niobium(II) sulfide (NbS) (P-6m2) by r2SCAN + Boltzmann transport (remark: this method missed its lab check) => electron mean free path at 295 K, as ρλ over the phonon-limited resistivity (along a) 4.18 nm, electron mean free path at 295 K, as ρλ over the phonon-limited resistivity (along c) 4.90 nm, current-weighted electron mean free path at 295 K (along a) 4.45 nm, current-weighted electron mean free path at 295 K (along c) 5.15 nm
MnP-type nickel monosilicide by PBEsol + Boltzmann transport (remark: the same calculation in r2SCAN missed its lab check) => electron mean free path at 295 K, as ρλ over the phonon-limited resistivity (along a) 12.9 nm, electron mean free path at 295 K, as ρλ over the phonon-limited resistivity (along b) 14.6 nm, electron mean free path at 295 K, as ρλ over the phonon-limited resistivity (along c) 16.8 nm, current-weighted electron mean free path at 295 K (along a) 13.7 nm, current-weighted electron mean free path at 295 K (along b) 15.6 nm, current-weighted electron mean free path at 295 K (along c) 17.1 nm
Pb (Fm-3m) by RPBE + Boltzmann transport (remark: the lattice has imaginary phonons at 295 K in one or more functionals) => electron mean free path at 295 K, as ρλ over the phonon-limited resistivity 5.54 nm, current-weighted electron mean free path at 295 K 6.23 nm
B2 RuGa (Pm-3m) by PBEsol + Boltzmann transport (remark: the same calculation in r2SCAN missed its lab check) => electron mean free path at 295 K, as ρλ over the phonon-limited resistivity 5.28 nm, current-weighted electron mean free path at 295 K 5.80 nm
NiAs-type nickel bismuthide by RPBE + Boltzmann transport (remark: the same calculation in r2SCAN missed its lab check) => electron mean free path at 295 K, as ρλ over the phonon-limited resistivity (along a) 8.26 nm, electron mean free path at 295 K, as ρλ over the phonon-limited resistivity (along c) 7.86 nm, current-weighted electron mean free path at 295 K (along a) 8.94 nm, current-weighted electron mean free path at 295 K (along c) 9.07 nm
L12 Al3Lu by RPBE + Boltzmann transport (remark: the same calculation in r2SCAN missed its lab check) => electron mean free path at 295 K, as ρλ over the phonon-limited resistivity 13.7 nm, current-weighted electron mean free path at 295 K 15.0 nm
intermetallic MgAg2Zn (Fm-3m) by PBEsol + Boltzmann transport (remark: the same calculation in r2SCAN missed its lab check) => electron mean free path at 295 K, as ρλ over the phonon-limited resistivity 18.5 nm, current-weighted electron mean free path at 295 K 19.5 nm
intermetallic MoNi3 (Pmmn), a < b setting by r2SCAN + spin-orbit coupling + Boltzmann transport (remark: the same calculation in r2SCAN missed its lab check) => electron mean free path at 295 K, as ρλ over the phonon-limited resistivity (along a) 4.30 nm, electron mean free path at 295 K, as ρλ over the phonon-limited resistivity (along b) 4.82 nm, electron mean free path at 295 K, as ρλ over the phonon-limited resistivity (along c) 4.64 nm, current-weighted electron mean free path at 295 K (along a) 5.18 nm, current-weighted electron mean free path at 295 K (along b) 5.22 nm, current-weighted electron mean free path at 295 K (along c) 5.84 nm